Relaxed structures from a DFT study of the aqueous cleavage of the B-O bond of B(OH)2-OSi(OH)3 (a cluster model of borosilicate glass) by H3PO4; 4 further explicit waters

They can include metastable forms and fragments. Learned potentials proposed many of the starting structures.

The reactants' complex (1 B, 16 H, 14 O, 1 P and 1 Si atoms, singlet), relaxed in B3LYP-D4 in a continuum of water:
33
pbc="F F F"
O 0.721 -2.28 -1.731
Si 0.244 -2.436 -0.182
O 0.056 -4.048 -0.005
O 1.372 -1.848 0.849
O -1.158 -1.668 0.138
B -2.076 -0.707 -0.193
O -1.925 0.175 -1.222
O -3.204 -0.66 0.6
O 0.601 1.894 0.242
P 1.226 1.601 -1.166
O 2.781 1.563 -1.058
O 0.948 2.92 -1.965
O 0.651 0.384 -1.821
O -1.674 3.009 -2.206
O 0.521 0.239 2.242
O 3.657 -0.681 -0.188
O -1.976 -0.167 3.136
H -0.404 0.119 2.603
H -0.17 -4.403 0.867
H 1.085 -1.105 1.45
H -0.999 0.188 -1.578
H -2.365 0.612 3.563
H -3.821 0.043 0.343
H 3.162 0.662 -0.732
H -1.969 2.164 -1.814
H -2.086 3.697 -1.657
H -0.047 3.053 -2.104
H 0.593 1.194 0.974
H 1.068 0.549 2.981
H 3.997 -1.24 -0.904
H 2.871 -1.164 0.169
H -2.529 -0.326 2.342
H 0.846 -1.332 -1.973

The products' complex (1 B, 16 H, 14 O, 1 P and 1 Si atoms, singlet), relaxed in B3LYP-D4 in a continuum of water:
33
pbc="F F F"
O 2.187 -0.006 -1.499
Si 2.033 -1.463 -0.775
O 3.36 -2.264 -1.318
O 2.137 -1.435 0.85
O 0.645 -2.205 -1.224
B -1.71 -1.21 0.242
O -2.64 -1.558 -0.691
O -1.471 -1.949 1.351
O -1.774 1.114 -2.073
P -1.204 1.367 -0.642
O 0.259 1.893 -0.856
O -2.062 2.263 0.168
O -0.987 -0.028 0.058
O -0.766 2.026 2.69
O -0.668 -0.91 -3.312
O 0.351 -0.512 2.723
O 1.38 2.834 1.221
H 1.506 0.678 -1.328
H 3.509 -3.169 -1.008
H 1.443 -1.047 1.434
H -3.103 -2.382 -0.476
H -0.809 -1.513 1.947
H -1.353 0.351 -2.591
H 0.72 2.312 -0.026
H 0.176 -1.829 -2.003
H -1.156 2.432 3.478
H -1.406 2.164 1.957
H -0.037 -0.633 -3.997
H -1.324 -1.457 -3.774
H -0.04 0.395 2.759
H 0.636 -0.72 3.625
H 1.484 3.798 1.189
H 0.682 2.663 1.901

An intermediate (1 B, 16 H, 14 O, 1 P and 1 Si atoms, singlet), relaxed in B3LYP-D4 in a continuum of water:
33
pbc="F F F"
O 0.579 -2.452 -0.715
Si -0.729 -2.241 0.253
O -1.607 -3.601 -0.012
O -0.27 -2.123 1.818
O -1.621 -0.956 -0.187
B -1.24 0.418 -0.287
O -1.404 0.837 -1.759
O -2.051 1.248 0.555
O 1.254 1.303 2.158
P 1.218 1.552 0.599
O 2.646 1.126 0.096
O 0.955 2.971 0.237
O 0.232 0.523 -0.002
O -0.572 3.267 -1.981
O 0.182 -0.827 -3.003
O 2.983 -1.503 0.219
O -1.048 0.299 2.927
H -0.23 -1.347 -3.71
H -2.493 -3.656 0.375
H -0.544 -1.314 2.308
H -0.825 0.237 -2.339
H -1.613 0.71 2.226
H -1.869 2.194 0.455
H 2.834 0.142 0.158
H -1.116 1.807 -1.915
H -0.002 3.277 -1.168
H -1.275 3.915 -1.816
H 0.395 0.954 2.552
H 0.376 -1.473 -2.286
H 3.744 -1.837 -0.284
H 3.13 -1.804 1.132
H -1.471 0.474 3.781
H 1.45 -2.122 -0.385

An intermediate (1 B, 16 H, 14 O, 1 P and 1 Si atoms, singlet), relaxed in B3LYP-D4 in a continuum of water:
33
pbc="F F F"
O -2.901 1.308 -2.297
Si -1.727 0.563 -1.426
O -2.363 -0.899 -1.081
O -0.336 0.373 -2.302
O -1.365 1.485 -0.156
B -0.554 1.308 1.032
O 0.393 2.415 1.197
O -1.328 1.235 2.256
O 0.192 -0.045 0.89
P 1.61 -0.452 0.438
O 1.559 -2.001 0.184
O 1.907 0.277 -0.933
O 2.716 -0.156 1.4
O 0.237 0.899 4.437
O 2.117 1.8 2.947
O -0.054 -1.85 -3.833
O -0.423 -2.835 -1.304
H -2.831 2.265 -2.431
H -1.741 -1.664 -1.057
H -0.279 -0.376 -2.948
H 0.774 2.691 0.35
H -2.027 0.569 2.187
H 0.321 -0.045 4.645
H 0.801 -2.338 -0.394
H 1.097 0.35 -1.526
H -0.418 0.952 3.687
H 1.474 1.411 3.649
H 2.475 0.995 2.424
H 1.457 2.197 2.25
H 0.802 -1.938 -4.284
H -0.722 -2.056 -4.507
H -0.241 -2.654 -2.258
H -0.622 -3.782 -1.235

An intermediate (1 B, 16 H, 14 O, 1 P and 1 Si atoms, singlet), relaxed in B3LYP-D4 in a continuum of water:
33
pbc="F F F"
O 0.531 -1.456 1.896
Si 0.496 -2.29 0.476
O 1.943 -2.083 -0.251
O 0.315 -3.906 0.72
O -0.798 -1.899 -0.407
B -1.344 -0.659 -0.89
O -1.952 -0.779 -2.206
O -2.288 -0.097 0.048
O 0.125 2.142 0.723
P 0.194 1.774 -0.79
O 1.627 2.07 -1.334
O -0.777 2.735 -1.491
O -0.1 0.305 -1.046
O -2.386 1.702 -3.072
O 1.867 0.849 2.123
O 3.224 0.39 -0.174
O -1.791 -0.426 2.663
H 1.442 -0.05 2.161
H 2.381 -1.201 -0.259
H 1.014 -4.37 1.203
H -1.361 -1.227 -2.828
H -2.088 -0.256 1.73
H -2.809 0.63 -0.321
H 2.343 1.451 -0.957
H -2.313 0.735 -2.82
H -3.3 1.962 -2.876
H -1.483 2.32 -2.179
H 0.807 1.68 1.329
H 2.072 1.111 3.033
H 4.189 0.433 -0.259
H 3.005 0.605 0.764
H -2.434 -1.05 3.03
H -0.348 -1.144 2.261

An intermediate (1 B, 16 H, 14 O, 1 P and 1 Si atoms, singlet), relaxed in B3LYP-D4 in a continuum of water:
33
pbc="F F F"
O -2.554 -2.171 0.344
Si -1.21 -2.204 -0.543
O -1.384 -3.243 -1.786
O 0.112 -2.642 0.293
O -0.944 -0.646 -1.124
B 0.426 0.089 -1.529
O 1.492 -0.845 -1.285
O 0.354 0.491 -2.883
O -1.341 1.79 1.089
P 0.114 1.554 0.861
O 0.595 0.352 1.757
O 0.935 2.833 1.24
O 0.506 1.249 -0.612
O 2.996 -0.309 0.899
O 3.482 2.405 1.048
O -2.822 -0.268 2.152
O -2.774 1.051 -1.098
H -2.656 -1.473 1.059
H -2.144 -3.156 -2.381
H 0.927 -2.213 -0.041
H 1.811 -1.256 -2.102
H -0.316 1.172 -3.033
H -1.773 0.007 -1.176
H 1.53 0.035 1.559
H 2.629 -0.587 0.024
H 3.479 1.423 0.955
H 3.512 -1.056 1.239
H 1.948 2.731 1.15
H 3.865 2.743 0.224
H -2.274 0.489 1.832
H -2.442 -0.511 3.01
H -3.645 0.69 -0.871
H -2.433 1.476 -0.272
